Calculated properties

compound, system, theory, mean distance to the nearest neighbour [Å], height between the outermost atoms [Å], mean spacing of the layers [Å]
orthorhombic germanium selenide, "two-dimensional (2D) nanosheet, 2 monolayers", rev-vdW-DF2, 2.552, 8.124, 5.543